| Compound | Space group | Functional | Optical absorption per unit volume of a small spherical particle in water between 400 and 700 nm [μm²/μm³] | Optical absorption per unit volume of a small spherical particle in water between 700 and 1350 nm [μm²/μm³] |
|---|---|---|---|---|
| Cu2AuAl2 | C2/m, monoclinic | r²SCAN | 14 | 3.7 |
| Ta6MoIr | I4/mmm, tetragonal | r²SCAN | 12 | 4.3 |
| TiTaPt2 | P4/mmm | r²SCAN | 15 | 4.8 |
| Sr4AgZn | P4/mmm, tetragonal | r²SCAN | 54 | 7.5 |
| Pd5Au4In | P4/mmm, tetragonal | r²SCAN | 22 | 4.2 |
| BaHfIr | P4/nmm, tetragonal | r²SCAN | 23 | 5.7 |
| La3AlGe | Fmmm, orthorhombic | r²SCAN | 15 | 4.6 |
| WPd9Cu2 | P4/mmm, tetragonal | r²SCAN | 12 | 3.1 |